First-principles data

TaMoIr<sub>4</sub>Co<sub>2</sub> in Pm, superlattice with 1/1 periodicity | PBEsol | average volume per atom 13.6 Å³/atom
NiGe<sub>2</sub> in Fm-3m | PBEsol | bulk modulus B 124 GPa
TiVB2 in Pmc21, 2 + 2 superlattice | PBEsol | average volume per atom 9.6 Å³/atom
Al<sub>2</sub>SbAs in P-6m2, superlattice with 3/3 periodicity | r2SCAN | formation energy per atom -0.11 eV/atom
Ca2VO3 in P-3m1 | HSE06 (remark: not the ground state) | lattice parameter along the a axis 3.303 angstrom | c-axis lattice parameter 7.833 angstrom | theoretical density 4.019 g/cc | average distance from each atom to its closest neighbor 2.288 angstrom | average distance d<sub>avg</sub> from Ca to the 6 nearest atoms 2.363 angstrom
1T-NbS<sub>2</sub> | rVV10 | average volume per atom 19.9 Å³/atom
K<sub>2</sub>Na<sub>2</sub>PoTe in P4mm, superlattice with 1/1 periodicity | PET-MAD-S 1.6 (machine-learned potential) | Voigt–Reuss–Hill shear modulus 9.71 GPa | polycrystalline Young's modulus (Hill) 24.47 GPa | highest phonon frequency at q = 0 for the cell used in the calculation 190.6 cm^-1 | isotropic Poisson ratio (VRH) 0.260 | longitudinal sound velocity v<sub>l</sub> (polycrystalline) 2.890 km s⁻¹ | transverse elastic wave velocity in the polycrystal 1.646 km s⁻¹
Ta<sub>4</sub>ReWCr<sub>2</sub> in Pmm2 | PET-OMat-S (machine-learned potential) | formation energy per atom -0.14 eV/atom